With binary-encounter-Bethe (BEB) theory on G0W0 levels//ωB97X-D3(BJ), we obtain for gaseous CrOF (name: fluorooxochromium) (remark: not checked against measurements) an electron-impact ionisation rate coefficient for Maxwellian electrons at kT = 2 eV of 9.1e-17 m³/s, an electron-impact ionisation rate coefficient for Maxwellian electrons at kT = 3 eV of 8.5e-16 m³/s, an electron-impact ionisation rate coefficient for Maxwellian electrons at kT = 5 eV of 6.2e-15 m³/s and an electron-impact ionisation rate coefficient for Maxwellian electrons at kT = 10 eV of 3.6e-14 m³/s.
Calculations on gaseous SiHFI2 (name: fluorodiiodosilane) with binary-encounter-Bethe (BEB) theory on G0W0 levels//ωB97X-D3(BJ) (remark: not checked against measurements) yield an electron-impact ionisation rate coefficient for Maxwellian electrons at kT = 2 eV of 5.6e-16 m³/s, an electron-impact ionisation rate coefficient for Maxwellian electrons at kT = 3 eV of 4.4e-15 m³/s, an electron-impact ionisation rate coefficient for Maxwellian electrons at kT = 5 eV of 2.6e-14 m³/s and an electron-impact ionisation rate coefficient for Maxwellian electrons at kT = 10 eV of 1.2e-13 m³/s.